DFT results

Q: What does rev-vdW-DF2 give for the band of the scissor of SiH2 bonded to I and O (one mode per cell) at the reacting site after the step O-H* + SiH2I2 → O-SiH2I* + HI on α-cristobalite SiO$_{2}$(101) with a single-silanol density of 4.9 nm⁻² (slab model with a cell area of 1.6 nm²) (remark: not checked against measurements; the product may have lower forms)?
A: The IR intensity per cell from the dynamic dipole normal to the surface is 8.1 km/mol.

Q: What does r2SCAN + harmonic transition-state theory give for I$_\text{i}$ diffusion in cubic Al$_{3}$Sc (Pm$\bar{3}$m) (at rest I takes a site of Al and pushes that atom out, under 1 bar each of HI and H2, as if the solution stayed dilute and no compound formed) (remark: not checked against measurements; the small cell strains the interstitial, raising its energy; the small cell strains the saddle, raising its energy)?
A: The log10 permeability in atoms/(m·s) at 100 °C is -77.6, the log10 permeability in atoms/(m·s) at 400 °C is -35.4 and the log10 permeability in atoms/(m·s) at 800 °C is -15.8.

Q: What does r2SCAN give for an O atom (bonded to 1 Ga and 2 Zn; 3.55 Å from the defect) at interstitial H (charge -1; as a hydroxyl; nearest metals Zn at 2.4 Å, In at 2.5 Å, In at 2.5 Å, In at 2.6 Å and Ga at 2.9 Å) in amorphous InGaZnO4 of low density (5.53 g/cm³) (remark: not checked against measurements; a learned potential made the glass; it may ionize in a larger cell; metals trap two of the electrons, and in HSE06 such forms are almost never as stable as charge +1; without the cell's charged background, about 0.2 eV higher per unit of positive charge; with the core hole its sign may differ)?
A: The initial-state ΔBE(O 1s) vs. the O mean in the defect-free film is -0.16 eV and the initial-state O 1s core-level binding energy shift relative to the same atom in the defect-free structure is 0.05 eV.

Task: estimate the scalar-relativistic r2SCAN result for an isolated Pd⁰–Hf⁰ atom pair (lowest-energy electronic solution found, interaction potential in units of the bare nucleus–nucleus Coulomb energy) (remark: not checked against measurements; lacks spin-orbit coupling, which matters here).
Answer: Coulomb screening function at an internuclear distance of 1.8 Å 9.85e-06, Coulomb screening function at an internuclear distance of 2 Å -0.000113 and Coulomb screening function at an internuclear distance of 2.2 Å -0.000161

Q: What does PBEsol on rescaled r2SCAN geometries give for the N–vacancy complex in cubic Rh (Fm$\bar{3}$m) (vacancies in thermal equilibrium, NH$_{3}$ and H$_{2}$ partial pressures of 1 bar each, neglecting compound formation) (remark: not checked against measurements)?
A: The log₁₀ c$_{eq}$ (dissolved N atoms per host atom, T = 100 °C) is -46.8, the log₁₀ c$_{eq}$ (dissolved N atoms per host atom, T = 400 °C) is -25.0 and the log₁₀ c$_{eq}$ (dissolved N atoms per host atom, T = 800 °C) is -14.7.

Task: estimate the transition-state theory on r2SCAN+rVV10 result for the reaction Ru(tmm)(CO)3 → Ru(tmm)(CO)2* + CO* (Ru(tmm)(CO)3 = tricarbonyl(trimethylenemethane)ruthenium) at a full inhibitor layer of hexanethiol (bound by HexSH → C6H13S* + ½ H2; 5.6 per nm²), less one molecule per cell, on bare TiN(100) surface (supercell area 1.78 nm², p$_{gas}$ = 10 Pa) (remark: not checked against measurements; a higher saddle may lie on the way; from a constrained structure, not a true saddle; its electronic state is in doubt; with estimated vibrations).
Answer: log₁₀ of the Arrhenius prefactor for the surface reaction starting from the adsorbed state, in s⁻¹, at 250 °C 11.3 and base-10 logarithm of the unimolecular rate constant from the adsorbed state in s⁻¹ at 250 °C -10.0

Task: estimate the transition-state theory on r2SCAN+rVV10 result for the reaction O-H* + MoCl5 → O-MoCl4* + HCl at a full inhibitor layer of 1-octanethiol (bound by OctSH + OH* → C8H17S* + H2O; 4.5 per nm²) on a-Al$_{2}$O$_{3}$ (7.2 OH/nm²) (supercell area 1.11 nm², p$_{gas}$ = 10 Pa) (remark: not checked against measurements; a higher saddle may lie on the way; from a constrained structure, not a true saddle; one patch of a glass that a learned potential made; the separated products may be too high; the slab has a lower form; with estimated vibrations).
Answer: log10 of the site-normalized net reaction rate in s⁻¹ at 250 °C, with competing channels neglected -23.1, log10 of the site-normalized net reaction rate in s⁻¹ at 400 °C, with competing channels neglected -18.5 and log10 of the site-normalized net reaction rate in s⁻¹ at 550 °C, with competing channels neglected -15.5

Task: estimate the r2SCAN result for a chlorine dopant on an aluminum site in orthorhombic Ni$_{5}$Al$_{3}$ (Cmmm) (the 2b Al site, with the a axis shorter than b).
Answer: point-defect relaxation volume from a 192-site supercell calculation 5.1 Å^3, nearest defect atom–Ni distance 2.21 angstrom, off-center displacement of the Cl defect atom 0.33 angstrom and Bader charge of the Cl defect atom -0.67 e